{"compound": "one gallium atom on an unsupported 1T-phase PtS2 monolayer with one sulfur vacancy on the upper side", "method": "HSE06+rVV10 on r2SCAN+rVV10 geometries", "remark": "the same calculation in r2SCAN+rVV10 missed its lab check; may not be converged", "energy relative to the free atom (at the transition state for passing through) [eV]": -1.52, "energy relative to an adatom on the pristine sheet (at the transition state for passing through) [eV]": 0.21}
{"compound": "reaction 6 RhSi(s) + Si2H6(g) → 2 Rh3Si4(s) + 3 H2(g)", "method": "r2SCAN+rVV10//rev-vdW-DF2", "remark": "not checked against measurements", "electronic reaction energy [eV]": -0.64, "reaction free energy with each gas at 1 bar (200 °C) [eV]": -1.62, "reaction free energy with each gas at 1 bar (300 °C) [eV]": -1.81, "reaction free energy with each gas at 1 bar (400 °C) [eV]": -1.99}
{"compound": "interstitial H in amorphous In-Zn-O with an In/Zn atomic ratio of 1/3", "system": "sample #2 (153 atoms), Fermi level at the CBM, relative to ½H2", "method": "HSE06 (relaxed in HSE06)", "remark": "a learned potential made the glass; the activation energy is too high, to judge by measurements", "lowest formation energy plus long-range migration barrier (charge +1) [eV]": 0.11}
{"compound": "amorphous layers of HfO2 and SiO2 between TiN(001) contacts with 1.7 × 10¹⁴ cm⁻² of additional oxygen", "system": "model's only O atom bonded to two Si and one Ti in the amorphous SiO2 in a stack", "method": "PBEsol on r2SCAN geometries", "remark": "atoms' shifts narrowly missed their lab check; one small model of the interface; the shift's zero is unsure by a few tenths of an eV; includes this model's interface dipole", "initial-state O 1s binding-energy shift (relative to the mean line 3 to 5.5 Å from the metal in the amorphous HfO2) [eV]": 0.66}
{"compound": "gas-phase reaction GaH2(NHMe) → GaH + MeNH2", "method": "transition-state theory on r2SCAN-D4//PBE0-D3(BJ)", "remark": "not checked against measurements", "log10 of the high-pressure rate constant in s⁻¹ (200 °C)": -13.2, "log10 of the high-pressure rate constant in s⁻¹ (300 °C)": -8.5, "log10 of the high-pressure rate constant in s⁻¹ (400 °C)": -5.3}
{"compound": "OH-terminated amorphous SiO2 (4.1 OH nm⁻²)", "system": "etch step (*O)3Si(OH) + H2O(g) → (*O)2Si(OH)2 + *OH (H2O breaking the Si-O back bond, with a neighbouring group of the surface as the proton's relay), Si center with Si-O distances of 1.59, 1.62, 1.64 and 1.65 Å before reaction, 1.65 Å bond cleaved, 1.45 nm² simulation cell", "method": "RPBE//r2SCAN+rVV10", "remark": "not checked against measurements; one patch of a glass that a learned potential made; one site of one small amorphous model; the surface is metastable, as it has a lower form", "adsorption energy before reaction (negative if bound) [eV]": -0.35, "reaction energy (from the separated reactants to the product) [eV]": -0.51, "reaction energy (from the separated reactants to the product, at the best site found) [eV]": -1.04}
{"compound": "periodic stack of TiO2 and SiO2 (100) layers sharing one rutile lattice", "system": "3 cation layers alternating with 1, unstressed P2/m phase, parent rutile axes, single-domain state at 0 K, strain held fixed", "method": "r2SCAN+rVV10 with PBEsol's Born charges and ε∞", "remark": "this method missed its lab check; undoped rutile TiO2 comes out much too soft", "lowest principal static permittivity": 32.7, "middle principal static permittivity": 66.1, "highest principal static permittivity": 149}
{"compound": "Ge(111), with one H on each top Ge atom", "system": "etch step (*Ge)3GeH + HF(g) + H2O(g) → (*Ge)3GeF + H2(g) + H2O(g) (HF replacing H, with H2O as the proton's relay), 1.25 nm² cell", "method": "r2SCAN+rVV10", "change in the cell's outward dipole (at the transition state, from the surface before the step) [e Å]": 0.02, "Hirshfeld charge of the reacting Ge atom (at the transition state) [e]": 0.16, "Hirshfeld charge of the reacting F atom (at the transition state) [e]": -0.23, "Hirshfeld charge of the reacting O atom (at the transition state) [e]": -0.16, "change in the cell's outward dipole (after the step, with any gaseous product gone, from the surface before the step) [e Å]": -0.21}
{"compound": "appearance of Cl⁺ from gaseous GeCl2(C2H4) under electron impact (co-products: GeCl(C2H4) + 2 e⁻)", "method": "ωB97M-V//ωB97X-D3(BJ)", "remark": "not checked against measurements", "thermochemical threshold energy at 0 K [eV]": 16.67}
{"compound": "intermediate in the aqueous cleavage of the Si-O bond of Si(NH2)3-OSiH3 (a cluster model of silicon oxynitride) by F⁻", "system": "3 further explicit waters, etchant at 1 mol/L, associative path; at this point: adduct", "method": "ωB97M-V/SMD//B3LYP-D4", "Si-O Wiberg bond order (bond to the leaving group)": 0.52, "intrinsic atomic orbital charge on the central Si [e]": 1.79, "intrinsic atomic orbital charge on the leaving O [e]": -1.05, "Si-F Wiberg bond order (new bond)": 0.43}
{"compound": "bare Si(100) in the p(2×2) buckled-dimer reconstruction", "system": "As atom (in AsH2; bonded to 2 H, and to Si of the surface) of reacted AsH3 (split into AsH2 (on Si) and H (on Si)), θ = 0.85 nm⁻²", "method": "PBEsol ΔSCF on r2SCAN+rVV10 geometries", "remark": "its lab check passed, but had no case like this; its calibration, in a metal, may not carry over; other products may be lower", "core-level As 3d5/2 binding energy (from the vacuum level of the adsorbate-free surface, calibrated to one measured line) [eV]": 46.38}
{"compound": "the gas-phase dissociative electron attachment e⁻ + MoS2 → MoS⁻ + S", "method": "B2GP-PLYP-D3(BJ)//ωB97X-D3(BJ)", "remark": "not checked against measurements; spin-contaminated", "thermochemical threshold energy at 0 K [eV]": 3.48}